Calculated properties

MACE-MPA-0 (machine-learned potential) run on tetragonal Y3PdZn2 [P4/mmm] finished: Hill-averaged shear modulus GH = 31.89 GPa, polycrystalline Young's modulus (Hill) = 82.01 GPa, elastic stiffness constant C11 = 102.3 GPa, elastic stiffness constant C12 = 48.84 GPa, elastic stiffness constant C13 = 46.32 GPa, elastic stiffness constant C33 = 88.16 GPa
PET-OMAD-S (machine-learned potential) run on TaAsTe [Immm] finished: Hill-averaged shear modulus GH = 51.90 GPa, polycrystalline Young's modulus (Hill) = 132.5 GPa, Poisson's ratio (Hill) = 0.276, speed of sound (longitudinal, polycrystalline) = 4.031 km/s, aggregate shear-wave velocity VS = 2.241 km/s, Debye temperature from elastic constants = 271.3 K
PET-OMat-S (machine-learned potential) run on orthorhombic Al4GaSb3Se3 [Pmm2] finished: Hill-averaged shear modulus GH = 19.13 GPa, polycrystalline Young's modulus (Hill) = 47.88 GPa, max. Γ phonon freq. (computed cell) = 391.5 cm-1, formation energy referenced to the Pmm2 phases of Al5Sb3Se3 and Ga5Sb3Se3 = -21.54 meV/atom, Poisson's ratio (Hill) = 0.252, speed of sound (longitudinal, polycrystalline) = 3.782 km/s
MACE-MPA-0 (machine-learned potential) run on orthorhombic MnPd4Cu3Ni [Fmm2] finished: Hill-averaged shear modulus GH = 59.91 GPa, polycrystalline Young's modulus (Hill) = 158.6 GPa, max. Γ phonon freq. (computed cell) = 235.1 cm-1, formation energy referenced to the I4/mmm phases of MnPd4Cu4 and MnPd4Ni4 = 3.032 meV/atom, Poisson's ratio (Hill) = 0.324, speed of sound (longitudinal, polycrystalline) = 4.844 km/s